First-principles data

We ran SOGGA11 on Ca5CoO6 in C2/m, No. 12 and found that its largest on-site spin moment is 2.571 μ_B.
We ran r²SCAN on a CsFeGaF6(11-20) slab in P312, No. 149 (film thickness 8.1 Å) and found that its largest on-site spin moment is 3.571 μ_B.
When Pu2O2S in P-3m1, No. 164 is calculated with r²SCAN, the largest on-site spin moment is 4.929 μ_B.
We ran PBEsol on an O3-type NaCoO2(11-20) slab (film thickness 4.3 Å) and found that its largest on-site spin moment is 1.730 μ_B.
When an Au atom occupying a Se lattice site (AuSe) (site 2 of 2) in GaSe in P-6m2, No. 187 (on 1 of 16 sublattice sites) is calculated with TASK, the largest on-site spin moment is 0.120 μ_B.
We ran r²SCAN on a NiPbF6(10-10) slab in R-3, No. 148 (film thickness 4.5 Å) and found that its largest on-site spin moment is 1.734 μ_B.
When a PbMn2Cl6(11-20) slab in P-31m, No. 162 (film thickness 9.7 Å) is calculated with r²SCAN (remark: doubtful: the result may have an error that comes from the set-up or the analysis), the largest on-site spin moment is 4.562 μ_B.
When beta-Mn3Al9Si is calculated with r²SCAN (remark: doubtful: the moment doesn't fit the electron count, so bands are partly filled on this k-mesh), the largest on-site spin moment is 1.983 μ_B.
We ran HSE06 on YLuCu4O8 in I-4, No. 82 and found that its largest on-site spin moment is 0.458 μ_B.
When Na3CrCl6 in P-31c is calculated with PBEsol, the largest on-site spin moment is 2.746 μ_B.
We ran r²SCAN on the (100) surface of GdOCl in P4/nmm (9.7 Å film) and found that its largest on-site spin moment is 6.924 μ_B.
We ran PBEsol+U on Cs2InCrI3Cl3 in Fmm2, No. 42 and found that its largest on-site spin moment is 2.987 μ_B.
When a S atom occupying a F lattice site (SF) (site 2 of 5) in K2HTiF7 in P2_1/m, No. 11 (on 1 of 28 sublattice sites) is calculated with r²SCAN (remark: doubtful: the result may have an error that comes from the set-up or the analysis), the largest on-site spin moment is 0.439 μ_B.
When a two-dimensional structure of CrPd2O6 is calculated with PBEsol+U, the largest on-site spin moment is 2.179 μ_B.
We ran r²SCAN on a two-dimensional structure of MnS2 and found that its largest on-site spin moment is 3.123 μ_B.
We ran PBEsol on an AgCuF6(11-20) slab in R-3, No. 148 (film thickness 13.1 Å) (remark: doubtful) and found that its largest on-site spin moment is 0.362 μ_B.
When a neutral missing Ga atom (VGa) (site 1 of 2) in Ga2AlBP4 in P3m1, No. 156 (supercell size: 32 atoms) is calculated with LDA, the largest on-site spin moment is 0.655 μ_B.
We ran AM05 on a (001) slab of Ni2PtF8 (thickness: approx. 8 Å, indexing: ordered cell, substitution: Cl for outermost F) and found that its largest on-site spin moment is 1.670 μ_B.
We ran PBEsol on neutral O at an interstitial site (O_i) in AmCl3 in P6_3/m, No. 176 (supercell size: 24 atoms) and found that its largest on-site spin moment is 5.815 μ_B.
We ran r²SCAN+D3(BJ)-ATM on a neutral missing P atom (VP) (site 4 of 7) in InGaAl5P7 in R3m, No. 160 (supercell size: 42 atoms) and found that its largest on-site spin moment is 0.104 μ_B.
When the (110) surface of Rb2Co2NiS4 in Fmmm (9.8 Å film) is calculated with r²SCAN+rVV10, the largest on-site spin moment is 1.742 μ_B.
We ran r²SCAN on a S atom occupying a Cl lattice site (SCl) in Cs4HClBr2 in P2/m, No. 10 (on 1 of 4 sublattice sites) (remark: doubtful) and found that its largest on-site spin moment is 0.868 μ_B.
When the (100) surface of Sr2Fe2OSe2F2 in I4/mmm (4.0 Å film) is calculated with HSEsol, the largest on-site spin moment is 3.460 μ_B.
When K2MnH6 in Fm-3m is calculated with r²SCAN, the largest on-site spin moment is 2.568 μ_B.